DFT results

We ran MN15-L on CdTlSbTe [R3m] and found that its electronic density of states near the Fermi level (within about 0.2 eV) is 0.037 states/eV per atom.

We ran rev-vdW-DF2 on trigonal Ge3S4Se2 [P3m1, trigonal] and found that its electronic density of states near the Fermi level (within about 0.2 eV) is 0.177 states/eV per atom.

We ran rev-vdW-DF2+SOC on Sr2K2NiO2Te2 [I4/mmm] (remark: not the ground state) and found that its electronic density of states near the Fermi level (within about 0.2 eV) is 0.353 states/eV per atom, its largest local spin magnetic moment μ_spin is 1.066 μ_B and its highest atom-resolved orbital moment mL in absolute value is 0.134 μ_B.

We ran r²SCAN+SOC on hexagonal AuZnIn2 [P6_3/mmc, hexagonal] and found that its electronic density of states near the Fermi level (within about 0.2 eV) is 0.330 states/eV per atom.

We ran DFT (PBEsol) on orthorhombic Y2Ru2Ga [Immm, orthorhombic] and found that its electronic density of states near the Fermi level (within about 0.2 eV) is 0.791 states/eV per atom, its GH is 36.83 GPa, its Young's modulus (Voigt–Reuss–Hill average) is 100.2 GPa, its ν_VRH is 0.360, its polycrystalline P-wave velocity is 4.688 km/s and its vt (polycrystal) is 2.190 km/s.

When trigonal Nb2C [P-3m1, trigonal] is calculated with HSE06 hybrid DFT, the electronic density of states near the Fermi level (within about 0.2 eV) is 0.231 states/eV per atom and the average electron speed at the Fermi level is 3.886 10⁵ m/s.

We ran r2SCAN meta-GGA on tetragonal SrAuZn2Ge [I4mm, tetragonal] (on the lattice of CaAuZn2Ge) and found that its electronic density of states near the Fermi level (within about 0.2 eV) is 0.277 states/eV per atom, its Drude plasma energy ħω_p averaged over directions is 5.548 eV, its ωp (basal plane) is 4.996 eV, its Drude plasma energy ħω_p along the c axis is 6.515 eV, its ⟨ρλ⟩ (orientational average) is 15.01 10⁻¹⁶ Ω m² and its ρλ perpendicular to the c-axis is 16.67 10⁻¹⁶ Ω m².

When AgAsSe [P-3m1] (on the lattice of CuAsSe) is calculated with r²SCAN+D3(BJ), the electronic density of states near the Fermi level (within about 0.2 eV) is 0.334 states/eV per atom.